amorphous InGaZnO4 with an O vacancy, mean over O sites whose first shell is 1 Ga + 2 Zn
functional: r2SCAN meta-GGA
remark: a learned potential made the glass; not checked against measurements
relative site energy versus the average O site (q = +2): -0.07 eV